First-principles data

With MACE-MPA-0 (machine-learned potential), we obtain for trivanadium tetrasulfide (V3S4) [C2/m, no. 12] an E_form of -0.98 eV per atom.
Calculations on Ba3Cu6GeSi2 [C2/m, no. 12] with r²SCAN yield an E_form of -0.29 eV per atom.